Simulation summary

r2SCAN+rVV10 gives Ca₃Se₇Sn₄ (I4/mmm) a net magnetic moment of 0.00 μB/atom. HSE06+D3 gives In₂MgSe₄ (P2₁/m) a net magnetic moment of 0.00 μB/atom.